Simulation summary

The Zr–Cu complex (Zr_Hf–Cu_i) in monoclinic hafnium oxide (P21/c) (charge 0, spin 1/2, about C1 symmetry, nucleus: O with 3 Hf at 2.12 to 2.22 Å and 1 Zr at 2.32 Å, 2.32 Å from the atom with the most spin) was studied in DD-PBE0 on HSE06 geometries (remark: this charge is never the stable one), where its isotropic hyperfine parameter a for ¹⁷O equals -10.5 MHz, its ¹⁷O anisotropic hfi parameter (A∥ − a)/2 equals -6.85 MHz, its ¹⁷O NQCC equals -0.49 MHz and its net unpaired spin inside the atomic Voronoi polyhedron equals 0.059 electrons. The band of the bend of OH bonded to Si (the higher in wavenumber of 2 such; one mode per cell) at the reacting site after the step O-H* + SiMe3Cl → O-SiMe3* + HCl on amorphous SiO2 surface with 4.1 OH groups per nm² (1.5 nm² cell) was studied in r²SCAN+rVV10 (remark: such values missed their lab check in r2SCAN+rVV10; one small patch, and a learned potential made the glass; the product may have lower forms), where its ν̃_harm equals 1161 cm-1 and its harmonic band position after H → D exchange equals 840 cm-1.